crystal & symmetry & functional & result \\
\hline
Cu3Cr4S8 & R3m & r²SCAN with spin–orbit coupling & orbital moment μL of Cu for spins parallel to the c axis 0.009 μB; orbital moment μL of Cu for spins parallel to the a axis 0.013 μB \\
Sc2Pt3Si5 & Ibam & r²SCAN & interband ε2 averaged over 800–2500 nm 29 \\